Li3MnSb4O12 (P1) was studied in r2SCAN+U, where its average QTAIM charge of Li equals 0.91 e, its average QTAIM charge of Mn equals 1.53 e, its average QTAIM charge of Sb equals 2.95 e and its average QTAIM charge of O equals -1.34 e.
Al7MgBa2 (P-4m2, #115) was studied in r2SCAN, where its average QTAIM charge of Ba equals 1.14 e, its average QTAIM charge of Mg equals 1.39 e and its average QTAIM charge of Al equals -0.52 e.
Pb2Ga2Ba3 (Immm, #71) was studied in r2SCAN, where its average QTAIM charge of Ba equals 1.20 e, its average QTAIM charge of Ga equals -0.54 e and its average QTAIM charge of Pb equals -1.26 e.
Within r2SCAN+rVV10, AgMgCl4 (P21/c) is found to have an average QTAIM charge of Ag of 0.83 e, an average QTAIM charge of Mg of 1.74 e and an average QTAIM charge of Cl of -0.64 e.
Ca6Si2ON (Fm-3m, #225) was studied in r2SCAN, where its average QTAIM charge of Ca equals 1.37 e, its average QTAIM charge of Si equals -2.31 e, its average QTAIM charge of O equals -1.56 e and its average QTAIM charge of N equals -2.02 e.
C13H11BF2N2O (P-1, #2) was studied in r2SCAN+rVV10, where its average QTAIM charge of C equals 0.19 e, its average QTAIM charge of H equals 0.08 e, its average QTAIM charge of B equals 2.45 e, its average QTAIM charge of O equals -1.32 e, its average QTAIM charge of N equals -1.41 e and its average QTAIM charge of F equals -0.86 e.
W3Mo (P2/m) was studied in r2SCAN, where its average QTAIM charge of W equals -0.05 e and its average QTAIM charge of Mo equals 0.16 e.
CoCeGe2 (Cmcm, #63) was studied in r2SCAN, where its average QTAIM charge of Ce equals 1.50 e, its average QTAIM charge of Co equals -0.42 e and its average QTAIM charge of Ge equals -0.54 e.
Within r2SCAN, Zn2AuMgBa (Imm2, #44) is found to have an average QTAIM charge of Ba of 1.23 e, an average QTAIM charge of Mg of 1.39 e, an average QTAIM charge of Au of -1.52 e and an average QTAIM charge of Zn of -0.55 e.
WP4O13 (P-1, #2) was studied in r2SCAN+rVV10, where its average QTAIM charge of W equals 3.27 e, its average QTAIM charge of P equals 3.85 e and its average QTAIM charge of O equals -1.44 e.
Within r2SCAN, Fe6TmGe6 (Immm, #71) is found to have an average QTAIM charge of Tm of 1.54 e, an average QTAIM charge of Fe of 0.14 e and an average QTAIM charge of Ge of -0.40 e.
NiErGe (Pnma, #62) was studied in r2SCAN, where its average QTAIM charge of Er equals 1.58 e, its average QTAIM charge of Ni equals -0.67 e and its average QTAIM charge of Ge equals -0.91 e.
La3Fe2 (C2/m) was studied in r2SCAN, where its average QTAIM charge of La equals 0.76 e and its average QTAIM charge of Fe equals -1.15 e.
Sr7Pd2Ag2 (Imm2) was studied in r2SCAN, where its average QTAIM charge of Sr equals 1.16 e, its average QTAIM charge of Pd equals -2.26 e and its average QTAIM charge of Ag equals -1.78 e.
GaCuP2Cl4 (Ccce, #68) was studied in r2SCAN+rVV10, where its average QTAIM charge of Cu equals 0.55 e, its average QTAIM charge of Ga equals 1.64 e, its average QTAIM charge of P equals 0.07 e and its average QTAIM charge of Cl equals -0.58 e.
Ag7Te2Se2 (Cm, #8) was studied in r2SCAN, where its average QTAIM charge of Ag equals 0.23 e, its average QTAIM charge of Te equals -0.28 e and its average QTAIM charge of Se equals -0.52 e.